r²SCAN run on orthorhombic Sc2Au (Pnma) finished: Im ε_inter at ħω = 3 eV = 13, Im ε_inter at ħω = 5 eV = 4.7
r2SCAN shifted to the HSE06 gap run on inverse spinel NiIn2S4 (Imma) finished: zero-frequency electronic refractive index = 2.71, electronic dielectric constant = 7.35, n(589 nm) = 3.14, long-wavelength birefringence = 0.075, birefringence at a wavelength of 589 nm = 0.218, direct absorption onset at α = 1 μm⁻¹ = 2.16 eV
r2SCAN+U run on orthorhombic BiMo2F11 (Ibam) finished: electric field gradient Vzz at Bi = -4.40 ×10²¹ V/m², EFG asymmetry parameter η at the Bi site = 0.10, magnitude of the Bi quadrupole coupling constant = 44.9 MHz, highest-frequency Bi NQR line = 7.48 MHz, electric field gradient Vzz at Mo = 13.2 ×10²¹ V/m², EFG asymmetry parameter η at the Mo site = 0.76
r2SCAN+rVV10 run on orthorhombic FrAlCl4 (Pnma) finished: formation enthalpy = -2.1 eV atom⁻¹
r²SCAN run on monoclinic LaPdAl11 (C2/m) finished: real part of the dielectric constant at a wavelength of 633 nm = -27, imaginary part of the dielectric constant at a wavelength of 633 nm = 29
r2SCAN+U+rVV10 run on triclinic NiBrCl2 (P-1) finished: net spin moment = 0.5 μB per atom
r2SCAN+rVV10 shifted to the HSE06 gap run on monoclinic K2ZrTe3 (P2_1/c) finished: computed excess of the optical onset over the energy gap = 0.01 eV, direct absorption onset at α = 10 μm⁻¹ = 0.80 eV, linear absorption coefficient (direct transitions, 589 nm) = 6.5 per μm, η_max of an ideal 0.5 μm thick solar cell (direct transitions only) = 23.9 %
r2SCAN with spin–orbit coupling run on orthorhombic CsNa2Y2(BO3)(PO4)2 (Cmcm) finished: Eg (r2SCAN+SOC) = 5.69 eV
r2SCAN+rVV10 run on tetragonal Ni2WSe4 (I-42m) finished: electric field gradient Vzz at Se = -6.96 ×10²¹ V/m², EFG asymmetry parameter η at the Se site = 0.53
r2SCAN+rVV10 run on monoclinic KAmSiS4 (P2_1) finished: average net Bader charge per K atom = 0.85 e, average net Bader charge per Am atom = 1.81 e, average net Bader charge per Si atom = 2.71 e, average net Bader charge per S atom = -1.34 e
HSE06 run on monoclinic K3Ce2MgS6 (C2/m) finished: highest Ce on-site moment magnitude within atom-centered spheres = 0.63 μ_B
r²SCAN run on triclinic Ag5Zn2Ga2 (P-1) finished: shear modulus of elasticity = 11.4 GPa, modulus of elasticity = 32.9 GPa, Poisson's ratio ν = 0.44, mass density = 9.12 g/cm³, modulus of hydrostatic compression = 81.8 GPa, universal elastic anisotropy index = 27